DFT results

clean m-HfO2(-111), Ga atom (bonded to 3 C, and to O of the surface) of intact adsorbed GaEt3, surface coverage 0.76 nm⁻²
functional: PBEsol ΔSCF on r²SCAN+rVV10 geometries
remark: not checked against measurements
core-level Ga 2p3/2 binding-energy shift (relative to Ga bonded to 3 C in gaseous GaEt3): -1.68 eV

the aqueous cleavage of the Ge-H bond of GeF3-H by HF2⁻, 3 further explicit waters, etchant at 1 mol/L, associative path
functional: PBE0-D3(BJ)/SMD//B3LYP-D4
remark: this method missed its lab check; the change with temperature is unreliable; ωB97M-V's barriers for Ge and SiGe are far above those from measured etch rates
base-10 logarithm of the per-bond Eyring rate in s⁻¹ at 80 °C and an etchant concentration of 1 mol L⁻¹: 4.4

tetragonal (P42/nmc) HfO2 with La on 6.25% of the cation sites and compensating vacancies on 1.56% of the O sites, with the dopants filling adjacent cation planes in turn, normal to the polar phase's c axis, stress-free, Hf30La2O63 cell
functional: HSE06 on r²SCAN+rVV10 geometries
remark: not checked against measurements; the tetragonal cell is distorted, and is tetragonal only on average
HOMO offset relative to the polar orthorhombic Pca2_1 phase, with levels aligned at the anions: -0.07 eV
CBM relative to the polar Pca21 phase's CBM, anion-aligned: 1.02 eV

gas-phase dissociative ionization e⁻ + GeHEt3 → GeEt3⁺ + H + 2 e⁻
functional: r²SCAN-D4//ωB97X-D3(BJ)
remark: not checked against measurements
0 K thermochemical limit for the reaction: 9.61 eV

C (Fd-3m), As on C's site next to a vacancy of C, charge 0, spin 1/2, about C2h symmetry, nucleus: C with 4 C at 1.52 to 1.55 Å, 2.44 Å from the atom with the most spin, mean of 4 alike
functional: HSE06
A(¹³C) principal value (smallest in magnitude): 5.33 MHz
¹³C hyperfine tensor eigenvalue with the second-largest absolute value: 5.46 MHz
A(¹³C) principal value (largest in magnitude): 12.0 MHz
core spin-polarisation contribution to the ¹³C Fermi contact term: -2.27 MHz

removal of one chlorine atom from an isolated SiCl3(O2CH) molecule to leave SiCl2(O2CH)
functional: B2GP-PLYP-D3(BJ)//ωB97X-D3(BJ)
remark: not checked against measurements
0 K bond dissociation energy: 4.69 eV

F in an interstitial site at the NiAl(110)–Ru(0001) coincidence boundary, 0.93 nm² of interface per solute atom, supercell with 8:15 surface cells, rotation angle 30°, in-plane strains in Ru of -0.2% and -2.2%
functional: RPBE
remark: not checked against measurements; an idealized interface, with no sites tried inside the Ru
interstitial segregation energy from bulk NiAl at the lowest-energy segregation site (negative if exothermic): -0.79 eV

interstitial O at the (101)[010] symmetric tilt grain boundary in θ-CuAl2, 1.08 solute atoms per nm²
functional: r²SCAN + Landauer transport
remark: this method missed its lab check on pure metals' clean boundaries; a lower structure of the clean boundary exists
RA_doped − RA_clean: 0.066 fΩ m²
RA: 0.735 fΩ m²
mean electron reflection probability: 41.8 %
conductance per area from the Landauer formula: 0.5685 ×10¹⁵ S/m²

Ir(111) (clean surface), surface Ir atom (bonded to H and 9 Ir, and to S of the adsorbate; 0.1 Å above the adsorbate-free surface's top heavy atom; one of 2 alike) beside reacted H2S (split into S (on Ir) and 2 × H (on Ir)), surface coverage 0.98 nm⁻²
functional: RPBE ΔSCF on r²SCAN+rVV10 geometries
remark: other products may be lower
Ir 4f7/2 XPS peak position on a Fermi-referenced binding-energy scale calibrated with one measured line: 60.61 eV
Ir 4f7/2 core-level shift with respect to the substrate line: -0.20 eV

N_O in amorphous Ga-Zn oxide (Ga:Zn = 5:1), O position with first-shell Ga at 1.90, 1.92 Å and Zn at 2.01, 2.12 Å in the undefected host, EF at the CB minimum, (1/2)N2 and (1/2)O2 as energy references
functional: DD-PBE0
remark: a learned potential made the glass; not checked against measurements, and a related check on crystals missed; a single hole may be bound too weakly; one site in one model
formation energy of the defect in the 0 charge state: 4.95 eV

non-crystalline In–Ga–Zn oxide with [In]:[Ga]:[Zn] = 4:1:1, In atom (neighbours O at 2.07, 2.12, 2.13, 2.13 and 2.32 Å; nearest metal Zn at 3.10 Å; 4.06 Å from the defect) at an O vacancy (charge +1; the missing O was bonded to 2 In and 1 Ga; nearest metals In at 1.9 Å, In at 2.0 Å, Ga at 2.8 Å, In at 3.2 Å and In at 4.0 Å)
functional: r2SCAN
remark: not checked against measurements; a learned potential made the glass; it may ionize in a larger cell; this method's Ga and In couplings were 30 to 70% too small in two measured radicals; the isotropic part lacks core polarization; this form is never the stable one in HSE06
isotropic ¹¹⁵In HFCC: 121 MHz
principal hyperfine parameter Aii of ¹¹⁵In (smallest in magnitude): 118 MHz
principal ¹¹⁵In hyperfine coupling constant of intermediate magnitude: 119 MHz
principal hyperfine parameter Aii of ¹¹⁵In (largest in magnitude): 126 MHz

amorphous gallium-zinc oxide (1:2 Ga:Zn), Zn atom (bonded to 4 O; 3.95 Å from the defect) at an O vacancy holding two H (charge 0; as two H on metals; the missing O was bonded to 2 Ga and 1 Zn; nearest metals Ga at 1.8 Å, Zn at 2.0 Å, Zn at 2.5 Å, Zn at 2.6 Å and Zn at 3.5 Å)
functional: LAK on r²SCAN geometries
remark: such values missed their lab check; a learned potential made the glass; includes a lasting rearrangement of the glass
⁶⁷Zn NQCC (C_Q): 19.8 MHz

bare W(110) slab, pentakis(dimethylamido)tantalum adsorbed on a full inhibitor layer of bis(dimethylamino)dimethylsilane (bound by SiMe2(NMe2)2 → SiC4H12N* + C2H6N*; 1.3 per nm²), less one molecule per cell,, surface cell area 1.48 nm²
functional: transition-state theory on optB88-vdW//r²SCAN+rVV10
remark: not checked against measurements; its electronic state is in doubt; with estimated vibrations
kB T² d ln k_des/dT for molecular desorption at 250 °C: 1.22 eV
log10 k_des (k_des in s⁻¹) for desorption of the intact molecule at 150 °C: 5.0
log10 k_des (k_des in s⁻¹) for desorption of the intact molecule at 250 °C: 7.8
log10 k_des (k_des in s⁻¹) for desorption of the intact molecule at 350 °C: 9.7

Mo(110), with half a layer of O in threefold hollows (2×1), reaction Ru(dmbd)(CO)3 → Ru(dmbd)(CO)2* + CO* (Ru(dmbd)(CO)3 = tricarbonyl(2,3-dimethylbutadiene)ruthenium), 1.12 nm² cell
functional: rev-vdW-DF2//r²SCAN+rVV10
remark: r2SCAN+rVV10 missed its lab check on barriers
TS energy relative to separated reactants: -1.76 eV

non-crystalline In–Ga–Zn oxide with [In]:[Ga]:[Zn] = 2:2:1, 11 O atoms (those within 4 Å of the defect) at interstitial H (charge -1; as H on metal; nearest metals Ga at 1.8 Å, In at 1.9 Å, Ga at 2.8 Å, In at 3.1 Å and In at 3.3 Å)
functional: r2SCAN
remark: not checked against measurements; a learned potential made the glass; usually not the lowest form at this charge; without the cell's charged background, about 0.2 eV higher per unit of positive charge
mean O 1s ΔBE (initial state, same atoms, defective minus defect-free): -0.24 eV

perovskite modification of CaHfO3, biaxially strained (001) film, ε = +3%, space group P21/m, pseudo-cubic frame with a ≤ b
functional: LDA
remark: the same calculation in PBEsol on the r2SCAN+rVV10 structure missed its lab check
electronic dielectric constant along a: 4.50
electronic dielectric constant ε∞ along b: 4.45
high-frequency dielectric constant along c: 4.44

amorphous Al2O3 with 7.2 OH per nm², reaction [C6H6N]* + Mo(C6H6)2 → [C6H6N]Mo(C6H6)* + C6H6 at a full inhibitor layer of aniline (bound by aniline + OH* → C6H6N* + H2O; 4.5 per nm²), less one molecule per cell,, 1.11 nm² cell
functional: optB88-vdW//r²SCAN+rVV10
remark: not checked against measurements; from a constrained structure, not a true saddle; one patch of a glass that a learned potential made; the slab has a lower form; the true top may be higher
barrier height measured from the adsorbed state: 2.40 eV

diffusion of the Mo self-interstitial along the coincidence interface of tetragonal MoSi2(110) with bcc Ta(110), matched at 3:7 surface cells, rotated by 24.7°, Ta strained by 1.4% and -3.1%
functional: r2SCAN
remark: this method missed its lab check; an idealized interface; metastable, as the host can rebuild around the defect; the defect's lowest form includes an antisite, and might come apart
energy of the defect at the boundary minus that of the same defect in bulk MoSi2: -3.69 eV

otherwise H-covered Si(111), reaction SiH2Cl2(g) → SiH2Cl* + Cl* (dissociative adsorption) at two neighbouring top atoms (bare Si and bare Si), 1.15 nm² cell
functional: r²SCAN+rVV10
d(Si–Si) at the TS (bond formed): 3.12 Å
d(Cl–Si) at the TS (bond formed): 2.40 Å
transition-state interatomic distance of the Si–Cl bond broken in the reaction: 2.18 Å
minimum possible magnitude of the imaginary frequency at the saddle point: 59 cm^-1

Pt(110) + 4.6 Cl/nm² (adsorbed on the bare surface), reaction HCl(g) → Cl(surface) + 1/2 H2(g), 0.87 nm² supercell
functional: rev-vdW-DF2//r²SCAN+rVV10
remark: r2SCAN+rVV10 missed its lab check; its electronic state is in doubt; r2SCAN+rVV10's magnetism here may be an artefact
avg. reaction energy, zero to current coverage: -1.13 eV

H2O adsorbed on Si-terminated Mo3Si(110)
functional: rev-vdW-DF2
ΔZPE_ads: 0.09 eV
net Bader charge of the adsorbate: 0.00 e
adsorption-induced work function change at a coverage of one adsorbate per 1.35 nm²: -0.36 eV
highest harmonic vibrational frequency of the adsorbate: 3634 cm^-1

substitutional defect Zn_Sn in an unsupported 1T-SnS2 sheet one monolayer thick
functional: r²SCAN+rVV10 with spin–orbit coupling
remark: the same atoms are lower as another defect; an unsure charge correction; such values missed their lab check
(0/2+) thermodynamic transition level above the valence band edge: 0.15 eV
(0/2+) thermodynamic transition level below the conduction band edge: 1.81 eV
vacuum-referenced (+2/0) charge transition level: -6.97 eV

polar o-ZrO2 with 6.25% of the cations replaced by Ce, biaxially strained (-3%) (001) film, single Zr30Ce2O64 SQS, coherent polarization reversal through the tetragonal structure
functional: LDA
remark: the same calculation in r2SCAN+rVV10 missed its lab check; real films switch at far lower fields
intrinsic switching field from the maximum slope of the energy path, forward: 11.5 MV/cm
theoretical intrinsic coercivity from the steepest slope of the polarization-reversal path, backward: 11.4 MV/cm

rock salt AlN with Mg on 8.33% of the cation sites and O on 8.33% of the anion sites, stress-free, one quasi-random Al44Mg4N44O4 cell
functional: LDA
remark: not checked against measurements
a-axis length: 4.028 Å

reaction Ru(PhEt)* → Ru(cyclo[C(CHCH3)CHCHCHCHCH])* + H* on Ru(10-11), PhEt: ethylbenzene
functional: rev-vdW-DF2
remark: this method missed its lab check
forward activation barrier from the adsorbed reactant: 0.55 eV

a Si dangling bond (backed by two O and one Si) near the interface of SiO2 on Si(110), 1.4 Å into the amorphous SiO2 from interface 1, total charge 0, reaction: Si• + HF → Si-F + H
functional: RPBE
remark: one path at one site in one model; the released atom ends up bonded, not free; not checked against measurements
EFS − EIS: -1.08 eV

polar orthorhombic (Pca21) Hf0.5Zr0.5O2 with Sc on 6.25% of the cation sites and compensating vacancies on 1.56% of the O sites, (001) film at -2% biaxial strain, one quasi-random Hf15Zr15Sc2O63 cell, uniform polarization reversal through the tetragonal structure
functional: PBEsol
remark: not checked against measurements
polarisation switching barrier: 44.4 meV per formula unit
energy difference between the reversed and initial states at fixed dopant positions: 6.1 meV per formula unit
spontaneous polarization Ps (half the switched charge along c): 56.3 μC/cm2

polar orthorhombic (Pca21) Hf0.5Zr0.5O2 with Ge on 6.25% of the cation sites, stress-free, one quasi-random Hf15Zr15Ge2O64 cell, uniform polarization reversal through the tetragonal structure
functional: r²SCAN+rVV10
transition-state cell volume normalized per cation site: 33.62 Å3
calculated band-gap energy (at the transition state): 4.55 eV

(101) surface of α-cristobalite SiO2 with a single-silanol density of 4.9 nm⁻², etch step (*O)2ZrF2 + HF(g) + H2O(g) → (*O)ZrF3···*OH + H2O(g) (HF adding across the Zr-O back bond, with H2O as the proton's relay; once the site has reacted with 1 HF; Zr in place of the reacting Si atom; the site also has a dative bond to *OH), cell area 1.63 nm²
functional: r²SCAN+rVV10
remark: a lower adsorbed state, with the proton already passed, may exist
change in zero-point energy from the adsorbed reactant to the transition state: 0.00 eV
E_coads(with ZPE) − E_coads(without ZPE) for both molecules before reaction: 0.16 eV

Rh5Ge3 (Pbam), r2SCAN structure, axes c < a < b
functional: LAK
average carrier speed at the Fermi level: 2.70 ×10⁵ m/s

Al0.25Ga0.75N/GaN(0001) with the Al0.25Ga0.75N coherently strained to the substrate, N atom (bonded to 4 Ga at 1.94 to 1.96 Å; 5.0 Å from the defect's centre; 1.0 Å into the GaN from the interface at the N face (000-1) of GaN) at interstitial H (charge -1; 0.3 Å into the Al0.25Ga0.75N from the interface at the N face (000-1) of GaN) in a stack
functional: PBEsol ΔSCF on HSE06 geometries
remark: atoms' shifts narrowly missed their lab check; one small model of the interface; the alloy is an ordered stand-in
N 1s BE shift vs. the same atom without the defect: -0.26 eV
N 1s core-level shift in the initial-state approximation, with respect to the same atom in the absence of the defect: -0.27 eV
N 1s chemical shift due to final-state effects, relative to the same atom in the defect-free system: 0.01 eV

COH/RhAl(110) with mixed Al/Rh termination
functional: rev-vdW-DF2
remark: this method missed its lab check
energy of formation from CH4(g), H2O(g) and H2(g): 1.87 eV